1. In2NiPdSn4 (space group #164): SevenNet-l3i5 (machine-learned potential) lowest optical phonon at the zone centre (negative if imaginary) 33.52 cm⁻¹